Computed values

At the PBEsol+DMFT level, MgNiP (space group P63/mmc) shows a long-time d-shell moment in the paramagnet (maximum over sites) of 0.070 Bohr magnetons and a maximum short-time (τ = 0) d-shell moment of 0.941 Bohr magnetons.

According to r2SCAN meta-GGA, GaAl6P3As4 (space group Imm2) has a cell length a of 3.953 Å, a cell parameter along the b axis of 3.953 Å and a length of lattice vector c of 39.09 Å.

At the GGA-PBEsol level, the U2Pd2Sn(1 0 0) surface (space group P4/mbm, tetragonal) (3.7 Å slab) shows a work function of 3.7 eV.

According to HSE06 hybrid DFT, the ScHf5C6(0 1 0) surface (space group C2/m, monoclinic) (4.9 Å slab) has a N(E) within ~0.2 eV of EF of 0.301 states/eV per atom.

According to HSE06 hybrid DFT, Ti5PdSb2 (space group I4/mcm, tetragonal) has a N(E) within ~0.4 eV of EF of 0.829 states/eV per atom.

According to HSE06 hybrid DFT, a neutral Mo vacancy (next to 6 Al and 8 Mo) in Mo4Al3 (space group I4/mmm) (35-atom cell) has a N(E) within ~0.4 eV of EF of 0.433 states/eV per atom.

According to PET-MAD-S 1.6 (machine-learned potential), Be2HgZnSeTe3 (space group Pmm2, orthorhombic) has a V/N of 26 Å3/atom.

According to GGA-PBEsol, the (101) surface of MoCo3Al2 (space group P4/mmm) (10.5 Å film) has a work function of 4.2 eV.

At the PBE0 level, Cs2H2SSe (space group P-1, triclinic) shows a calculated bandgap of 4.6 eV.

At the PET-OMat-S (machine-learned potential) level, SrZnGa2Sn (space group Imm2) shows a B0 of 43 GPa.

At the GGA-PBEsol level, WNbSi2P2 (space group P4mm, tetragonal) shows a V/N of 14 Å3/atom.

At the r2SCAN meta-GGA level, a film with its surfaces parallel to the (10-10) planes of Hf3RhCo2Al3 (approximately 12 Å thick, indexed in the ordered unit cell, with Ti on the outermost Hf sites) shows a N(E) within ~0.2 eV of EF of 0.719 states/eV per atom.

At the mTASK level, FrK2H3 (space group P-3m1, trigonal) (remark: doubtful) shows a conduction-band effective mass of 0.55 mₑ.

At the MACE-MPA-0 (machine-learned potential) level, the ZrTaC2(0 1 0) surface (space group C2/m, monoclinic) (6.4 Å slab) shows a surface formation energy of 2.9 J/m2.

At the r2SCAN meta-GGA level, a tungsten dopant on a copper site (W_Cu) in 2H-YCuO2 (space group P6_3/mmc, hexagonal) (1 in every 8 substituted) shows a substitution energy E_sub of 3.6 eV.

According to PET-OMat-S (machine-learned potential), a neutral bromine vacancy (V_Br) in KIBr2 (space group R-3m, rhombohedral) (28 atoms per supercell, pure elements as reference) has a defect formation enthalpy ΔHf of 1.6 eV.

At the r2SCAN meta-GGA level, the MnAuZn2(1 0 0) surface (space group I-4m2, tetragonal) (4.0 Å slab) shows a work function of 4.1 eV.

At the HSE06 hybrid DFT level, an indium dopant on a germanium site (In_Ge) (site 3 of 3) in Sr2Pt3AgGe4 (space group C222, orthorhombic) (1 in every 12 substituted) shows a substitution energy E_sub of 0.1 eV.

According to optB88-vdW, the MnAu2Sn6(0 0 1) surface (space group Immm, orthorhombic) (7.1 Å slab) has a net magnetization of 0.3 μ_B/atom.

According to N12, Zr4Ti3Mn5V4 (space group I4mm) (remark: doubtful: it includes the strain energy of another functional's geometry) has a formation energy of 0.0 eV/atom.

According to r2SCAN+SOC, a lead dopant on a gallium site (Pb_Ga) in ScZn2Ga (space group P4/mmm, tetragonal) (1 in every 8 substituted) has a N(E) within ~0.4 eV of EF of 0.478 states/eV per atom.

According to mBEEF, Ta2NbSe6H3 (space group Cm) (remark: doubtful: it includes the strain energy of another functional's geometry) has a formation energy of -0.7 eV/atom.

According to GGA-PBEsol, the Rh5Ge2Si(1 0 0) surface (space group Pbam, orthorhombic) (5.4 Å slab) has a surface formation energy of 2.0 J/m2.

At the SevenNet-0 (machine-learned potential) level, TiZn6 (space group R-3m, rhombohedral) shows a minimum optical phonon frequency ω_min at the Γ point (imaginary modes negative) of 56.51 cm-1.